Within GGA-PBEsol, substitutional barium on the strontium site in SrAu2O4 (I41/a, tetragonal) (1 in 4) is found to have a calculated widest gap in the density of states around EF of 1.469 eV and a calculated gap between the highest occupied and lowest unoccupied levels of 1.469 eV.